Simulation summary

## Zn<sub>5</sub>NiO<sub>6</sub> (C2/m, no. 12)
hybrid DFT (HSE06) results
softest optical mode frequency at q = 0 (negative if unstable): 138.3 cm-1

## Zr3Ru (Immm)
optB88-vdW results
softest optical mode frequency at q = 0 (negative if unstable): 109.6 cm-1

## HfTa<sub>3</sub>C<sub>2</sub>N<sub>2</sub> (P3m1, no. 156)
DFT (PBEsol) results
softest optical mode frequency at q = 0 (negative if unstable): 75.69 cm-1
phonon-limited basal-plane resistivity at 300 K: 41.69 μΩ·cm
phonon-limited resistivity along the c axis at 300 K: 51.70 μΩ·cm
electron-phonon coupling constant λ: 0.747
electron mean free path at 300 K: 3.164 nm

## wurtzite SiGe, at 4 gigapascals
DFT (PBEsol) results
softest optical mode frequency at q = 0 (negative if unstable): 58.95 cm-1